crystal, space group, system, theory, thermopower at n = 10¹⁹ cm⁻³ and T = 900 K within the constant scattering time approximation [μV/K], "conductivity mass of electrons (n = 10¹⁹ cm⁻³, T = 900 K) [m_0]", "Nv*K* (n-type, 10¹⁹ cm⁻³, 900 K)", doping-optimized n-type power factor at 900 K for a 10 fs scattering time [μW/(cm K²)], maximum n-type power factor along the best axis at 900 K (τ = 10 fs) [μW/(cm K²)], ratio of the maximum n-type power factor along the best axis to the worst-axis power factor at the same carrier concentration and 900 K
cubic In7AlAs8, F-43m, "temperature: 900, bands: hse06, doping: 19", "Boltzmann transport at a constant relaxation time (r²SCAN's bands fitted to HSE06's, with spin-orbit coupling)", -113, 0.09, 0.6, 4.0, 4.0, 1.0
tetragonal Ga2SiTe, I-42d, "temperature: 900, bands: hse06, doping: 19", "Boltzmann transport at a constant relaxation time (r²SCAN's bands fitted to HSE06's, with spin-orbit coupling)", -498, 0.42, 7.4, 131.9, 144.7, 1.4
chalcopyrite AgGaSe2, I-42d, "temperature: 900, bands: hse06, doping: 19", "Boltzmann transport at a constant relaxation time (r²SCAN's bands fitted to HSE06's, with spin-orbit coupling)", -189, 0.16, 0.8, 6.7, 6.8, 1.0